{"formula": "non-crystalline InGaZnO4 formed by cooling at 3 kelvin per picosecond", "case": "Ga atom (neighbours O at 1.80, 1.84 and 1.93 Å; H at 1.65 Å; nearest metal Zn at 3.05 Å; 1.65 Å from the defect) at an O vacancy holding one H (charge +1; as H on metal; the missing O was bonded to 1 In, 1 Ga and 2 Zn; nearest metals Ga at 1.9 Å, Zn at 2.1 Å, Zn at 2.5 Å, In at 2.6 Å and Ga at 3.5 Å)", "xc": "HSE06 on r²SCAN geometries", "remark": "such values missed their lab check; a learned potential made the glass", "⁷¹Ga QCC (C_Q) [MHz]": -16.9, "η (EFG)": 0.16}